DFT results

Bi_6 on clean Ge(100)-p(2×2) with buckled dimers, most stable three-dimensional or standing geometry | r2SCAN+rVV10 (remark: may include a change of the surface itself) | shortest intracluster Bi–Bi distance 3.00 angstrom | d_min to surface Ge 2.69 angstrom | net Bader charge of the cluster 0.34 e | Σm_Hirshfeld over the cluster atoms (spin only) 0.0 Bohr magnetons | energy to detach the cluster from the support with its shape held frozen (positive if bound) 8.43 eV
a 3-atom Bi cluster on 4H-SiC(0001), with one H on each top Si atom, lowest heaped or upright form | r2SCAN+rVV10 | shortest intracluster Bi–Bi distance 2.86 angstrom | d_min to surface H 3.22 angstrom | net Bader charge of the cluster 0.04 e | Σm_Hirshfeld over the cluster atoms (spin only) 1.0 Bohr magnetons | energy to detach the cluster from the support with its shape held frozen (positive if bound) 0.32 eV